Calculated properties

We ran r²SCAN on B1 titanium carbide and found that its isotropic Young's modulus is 465 GPa. Measurements on it find a Young's modulus of 450 GPa (fibre).
We ran r²SCAN on otavite (cadmium carbonate) (R-3c) and found that its isotropic Young's modulus is 96.7 GPa, its isotropic Poisson's ratio is 0.346, its elastic constant C11 is 192 GPa, its elastic constant C12 is 98.9 GPa, its elastic constant C13 is 79.2 GPa and its elastic constant C33 is 105 GPa.